DFT results

Compound	Symmetry	Case	Functional	Remark	Result
LiCd2GaTe4	I-42m	-	PBEsol+D3(BJ)	-	ΔHf -0.37 eV atom⁻¹
ZrTiSn	I4/mmm	-	HISS	doubtful	magnetization M 0.43 μB/atom
Mo5Ge3C	P63/mcm	Re_Mo center (8-fold site), substitution level 1/20	HSE06	-	N(E) within ~0.4 eV of EF 0.500 states/eV per atom
Mg8Ni5PdCu2	P2/m	-	HSE06	-	N(E) within ~0.4 eV of EF 0.373 states/eV per atom